DFT results

At the r²SCAN level, Au7Ag2Cu2 (No. 44) shows an imaginary dielectric function ε2 (interband only) at 3 eV of 7.0 and an imaginary dielectric function ε2 (interband only) at 5 eV of 4.4.
According to r²SCAN, Pt7YGe2 (No. 139) has an imaginary dielectric function ε2 (interband only) at 3 eV of 17 and an imaginary dielectric function ε2 (interband only) at 5 eV of 8.1.
According to r²SCAN, Ti2Ta6W (P-3m1) has an imaginary dielectric function ε2 (interband only) at 0.5 eV of 148, an imaginary dielectric function ε2 (interband only) at 0.75 eV of 93, an imaginary dielectric function ε2 (interband only) at 1 eV of 42, an imaginary dielectric function ε2 (interband only) at 1.25 eV of 22, an imaginary dielectric function ε2 (interband only) at 1.5 eV of 15 and an imaginary dielectric function ε2 (interband only) at 2 eV of 11.
According to r²SCAN, Ta2Nb5Ru (Pbam) has an imaginary dielectric function ε2 (interband only) at 0.5 eV of 79, an imaginary dielectric function ε2 (interband only) at 0.75 eV of 55, an imaginary dielectric function ε2 (interband only) at 1 eV of 39, an imaginary dielectric function ε2 (interband only) at 1.25 eV of 31, an imaginary dielectric function ε2 (interband only) at 1.5 eV of 25 and an imaginary dielectric function ε2 (interband only) at 2 eV of 24.
According to r²SCAN, SrMg9Ag3 (C2/m) has an imaginary dielectric function ε2 (interband only) at 0.5 eV of 131, an imaginary dielectric function ε2 (interband only) at 0.75 eV of 65, an imaginary dielectric function ε2 (interband only) at 1 eV of 36, an imaginary dielectric function ε2 (interband only) at 1.25 eV of 23, an imaginary dielectric function ε2 (interband only) at 1.5 eV of 16 and an imaginary dielectric function ε2 (interband only) at 2 eV of 12.
At the r²SCAN level, MgCa (No. 221) shows an imaginary dielectric function ε2 (interband only) at 3 eV of 5.5 and an imaginary dielectric function ε2 (interband only) at 5 eV of 1.8.
According to r²SCAN, Ga2Zn4Sc (No. 65) has an imaginary dielectric function ε2 (interband only) at 0.5 eV of 43, an imaginary dielectric function ε2 (interband only) at 0.75 eV of 39, an imaginary dielectric function ε2 (interband only) at 1 eV of 34, an imaginary dielectric function ε2 (interband only) at 1.25 eV of 39, an imaginary dielectric function ε2 (interband only) at 1.5 eV of 32 and an imaginary dielectric function ε2 (interband only) at 2 eV of 29.
According to r²SCAN+rVV10, PtLa3Te2 (No. 139) has an imaginary dielectric function ε2 (interband only) at 0.5 eV of 27, an imaginary dielectric function ε2 (interband only) at 0.75 eV of 16, an imaginary dielectric function ε2 (interband only) at 1 eV of 9.2, an imaginary dielectric function ε2 (interband only) at 1.25 eV of 4.5, an imaginary dielectric function ε2 (interband only) at 1.5 eV of 3.8 and an imaginary dielectric function ε2 (interband only) at 2 eV of 3.5.